Computed values

Compound  Space group  System  Method  Remark  Result  measured
ordered PbCdS$_{1.5}$Te$_{0.5}$  Pm, #6  -  DFT-HSE06  -  calculated energy gap 1.74 eV  -
A15 Mo3Ge  Pm-3n  -  MS1  -  DOS near E$_{F}$ (about ±0.4 eV) 0.475 states/eV per atom  -
AuPdCuSn  I$\bar{4}$m2, #119  -  DFT-PBEsol  -  lowest zone-center optical phonon frequency (negative if imaginary) 60.08 1/cm; 300 K lattice-scattering resistivity in the basal plane 18.65 uOhm cm; ρ$_{c}$ (phonon-limited, 300 K) 15.27 uOhm cm; electron-phonon coupling strength λ 0.685; mean free path l$_{e}$ of conduction electrons at room temperature 5.575 nm  -
F₆NaRhTl₂  Fm-3m  -  PET-OMAD-S (machine-learned potential)  -  lowest zone-center optical phonon frequency (negative if imaginary) 24.23 1/cm  -
Zr5C  R-3m  -  DFT-PBEsol  -  formation energy from the elements -0.31 eV atom⁻¹  -
AgHg$_{2}$InSe$_{4}$  I$\bar{4}$2m, #121  -  DFT (LDA)  -  average volume per atom 27.1 Å^3/atom  -
Na$_{2}$AgAuSe$_{2}$  P$\bar{6}$m2, #187  cell parameters taken from Na$_{2}$AgAuTe$_{2}$  DFT-PBEsol  -  DOS near E$_{F}$ (about ±0.2 eV) 0.053 states/eV per atom  -
B$_{4}$CO$_{4}$  I$\bar{4}$, #82  -  HISS  -  effective mass of electrons 0.52 mₑ  -
beta-CoGa  -  -  DFT-HSE06  -  DOS near E$_{F}$ (about ±0.2 eV) 0.278 states/eV per atom; mean Fermi velocity ⟨v$_{F}$⟩ 4.161 10⁵ m/s  -
B$_{4}$NP$_{2}$As  Pm, #6  -  DFT-PBEsol  -  VRH shear modulus G 140.8 GPa; VRH Young's modulus 336.7 GPa; Poisson's ratio (Voigt–Reuss–Hill average) 0.195; Vickers hardness H$_{V}$ from an empirical formula 21.27 GPa; polycrystalline longitudinal elastic wave velocity v$_{l}$ 9.837 km/s; v$_{t}$ (polycrystal) 6.053 km/s  -
SnPb$_{3}$Te$_{4}$  Pm$\bar{3}$m, #221  -  DFT-PBEsol  -  VRH shear modulus G 28.00 GPa; VRH Young's modulus 69.79 GPa; maximum zone-centre phonon frequency ω$_{max}$ of the modelled cell 85.96 1/cm; enthalpy of mixing ΔH$_{mix}$ from the Fm$\bar{3}$m end members PbTe and SnTe 5.096 meV/atom; Poisson's ratio (Voigt–Reuss–Hill average) 0.246; polycrystalline longitudinal elastic wave velocity v$_{l}$ 3.243 km/s  -
Ag2ZnSnTe4  I-4  -  DFT-HSE06  -  average volume per atom 32.4 Å^3/atom  -
ordered In$_{0.5}$Al$_{0.5}$N  I$\bar{4}$2d, #122  ε_[001] = -1.5%, uniaxial  AM05  -  average volume per atom 12.7 Å^3/atom  -
Mo$_{2}$SnPbO$_{8}$  P2$_{1}$, #4  -  DFT-r2SCAN  -  calculated energy gap 3.29 eV  -
Mg$_{2}$HfIn  P4/mmm, #123  -  r²SCAN+SOC  -  formation energy from the elements -0.14 eV atom⁻¹  -
hexagonal CdTe  -  ε$_{biax}$ = +1% in the (11$\bar{2}$0) plane  DFT-r2SCAN  -  lowest zone-center optical phonon frequency (negative if imaginary) 29.16 1/cm  -
La$_{2}$O$_{3}$  Pnma, #62  -  DFT-r2SCAN  -  density 6.830 g/cm3; mean distance to the closest neighbouring atom 2.419 Å; lattice constant a 6.304 Å; b-axis lattice constant 3.600 Å; unit cell dimension c 13.96 Å; mean first-shell distance at the La site 2.571 Å  La2O3 (hexagonal, P-3m1): density = 6.51 g/cm³ (X-ray)
Sc2Se3  P21/m  -  DFT-PBEsol  -  density 4.574 g/cm3; mean distance to the closest neighbouring atom 2.627 Å; b-axis lattice constant 3.809 Å; unit cell dimension c 9.610 Å; conventional unit cell angle β 102.1 deg; average Sc-site bond length (6 nearest neighbors) 2.701 Å  Sc2Se3 (Sc2S3 type, orthorhombic, Fddd): density = 4.55 g/cm³ (298 K)
Cd2Zn2SSe3  P3m1  -  DFT (LDA)  -  formation energy from the elements -0.63 eV atom⁻¹  -
In$_{3}$PAsN  Imm2, #44  -  DFT-PBEsol  -  VRH shear modulus G 30.45 GPa; VRH Young's modulus 80.67 GPa; Poisson's ratio (Voigt–Reuss–Hill average) 0.325; Vickers hardness H$_{V}$ from an empirical formula 4.597 GPa; polycrystalline longitudinal elastic wave velocity v$_{l}$ 4.526 km/s; v$_{t}$ (polycrystal) 2.305 km/s  -
SrPbCu$_{2}$As$_{2}$  P$\bar{3}$m1, #164  -  PET-OMat-S (machine-learned potential)  without LO-TO splitting  ω$_{max}$(Γ) 196 1/cm  -
Fe6CoNi2Pd3  C2/m  -  DFT-PBEsol  -  mean Ni–neighbor distance (12 nearest neighbors) 2.573 Å; mean Co–neighbor distance (12 nearest neighbors) 2.575 Å  -
Ba$_{2}$Sr$_{2}$Li$_{3}$AgAs$_{4}$  Imm2, #44  -  DFT-PBEsol  -  orientationally averaged effective hole mass (harmonic average) 0.389 mₑ; VRH shear modulus G 32.23 GPa; VRH Young's modulus 77.64 GPa; maximum zone-centre phonon frequency ω$_{max}$ of the modelled cell 412.9 1/cm; enthalpy of mixing ΔH$_{mix}$ from the Imm2 end members Ba$_{4}$Li$_{3}$AgAs$_{4}$ and Sr$_{4}$Li$_{3}$AgAs$_{4}$ 7.856 meV/atom; Poisson's ratio (Voigt–Reuss–Hill average) 0.204  -
In$_{2}$BiSbS$_{6}$  Pmn2$_{1}$, #31  -  DFT-r2SCAN  -  average volume per atom 24.6 Å^3/atom  -
RbAuSe  Cmcm, #63  cell parameters taken from CsAuSe  HSE06@PBE  -  calculated E$_{g}$ (direct) 2.762 eV  -
TiSiC$_{2}$  Pmn2$_{1}$, #31  -  DFT-r2SCAN  doubtful  orientationally averaged effective hole mass (harmonic average) 1.445 mₑ  -
CsLi$_{2}$Sb  Fm$\bar{3}$m, #225  -  DFT-r2SCAN  -  orientationally averaged effective hole mass (harmonic average) 0.259 mₑ  -
AgCd$_{2}$InSe$_{2}$S$_{2}$  Fmm2, #42  cell parameters taken from NaCd$_{2}$InSe$_{2}$S$_{2}$  HSE12  -  calculated E$_{g}$ (direct) 1.660 eV  -
Ca$_{3}$PdAs$_{4}$  Immm, #71  -  PET-OMAD-S (machine-learned potential)  -  B$_{0}$ 59 GPa  -
SrCuGe  P6$_{3}$/mmc, #194  ε$_{biax}$ = -0.8% in the (11$\bar{2}$0) plane  DFT-r2SCAN  -  ε$_{zz}$ (z normal to the (11$\bar{2}$0) plane) 0.635 %  -
NaSe$_{2}$F$_{2}$  C2/m, #12  -  WC  -  average volume per atom 17.9 Å^3/atom  -
InSn$_{2}$Te$_{3}$  C2/m, #12  -  DFT-HSE06  -  average volume per atom 31.3 Å^3/atom  -